DFT results

Compound  Case  Method  Remark  Result
amorphous In-Ga oxide (In:Ga = 3:1)  In atom (bonded to 5 O; 3.45 Å from the defect) (the higher in coupling of 2 such) at an O vacancy holding one H (charge -1; as H on metal; the missing O was bonded to 2 In and 1 Ga; nearest metals In at 2.0 Å, In at 2.0 Å, In at 3.4 Å, In at 3.4 Å and In at 3.5 Å)  r2SCAN meta-GGA  such values missed their lab check, which had only other elements; a learned potential made the glass; metals trap two of the electrons, and in HSE06 such forms are almost never as stable as charge +1  quadrupole coupling C_Q of ¹¹⁵In 278 MHz; field-gradient asymmetry η 0.35
amorphous SiO2 with 4.1 OH per nm²  reaction OH* + PhSH → SPh* + H2O (PhSH = benzenethiol), 1.45 nm² cell  r²SCAN+rVV10  one patch of a glass that a learned potential made; the slab has a lower form  length of the new Si-S bond in the product 2.12 Å
otherwise clean GaN(11-20) surface  reaction H2(g) + CH3* → H* + CH4(g) (exchange with a surface group; the molecule's H atom bonds to the surface group's C atom, and the rest of the molecule stays on the surface) at a surface Ga atom, co-adsorbed H on an adjacent N, slab supercell with 1.14 nm² surface area per side  rev-vdW-DF2//r²SCAN+rVV10  not checked against measurements  reaction energy (from the separated reactants to the separated products) 0.23 eV; reaction energy (from the separated reactants to the adsorbed products, before desorption) -0.01 eV; desorption energy of the gaseous product 0.24 eV
clean (111) surface of copper  reaction [C5HF6O2]* + HfCp(NMe2)3 → NMe2* + [C5HF6O2]Hf(C5H5)(NMe2)2* (HfCp(NMe2)3 = (cyclopentadienyl)tris(dimethylamido)hafnium) at a full inhibitor layer of hexafluoroacetylacetone (enol) (bound by Hhfac → C5HO2F6* + ½ H2; 2.7 per nm²), less one molecule per cell,, simulation cell cross-section 1.48 nm²  r²SCAN+rVV10  -  reacting Hf-O distance at the transition state 2.04 Å; reacting Hf-N distance at the transition state 3.89 Å; reacting N-Cu distance at the transition state 1.90 Å